Simulation summary

r2SCAN predicts that AlP (F-43m) (in tension along [100], other stresses relaxed) (remark: past the first instability in r2SCAN) has an Al-P bond length (most elongated bond of this type) under a tensile strain of 32.5% of 2.581 Å, an Al-P bond length (most elongated bond of this type) under a tensile strain of 35% of 2.603 Å, an Al-P bond length (most elongated bond of this type) under a tensile strain of 37.5% of 2.618 Å and an Al-P bond length (most elongated bond of this type) under a tensile strain of 40% of 2.629 Å.